Simulation summary

- InGaZnO4 (amorphous, quench rate = 3 K/ps), O atom (bonded to 2 Ga and 2 Zn; 3.24 Å from the defect) at an O vacancy (charge 0; the missing O was bonded to 2 Ga and 1 Zn; nearest metals Zn at 1.4 Å, Ga at 1.6 Å, Ga at 2.6 Å, Ga at 3.2 Å and Zn at 3.5 Å): HSE06 on r2SCAN geometries (remark: such values missed their lab check; a learned potential made the glass) oxygen-17 quadrupolar coupling C_Q -2.70 MHz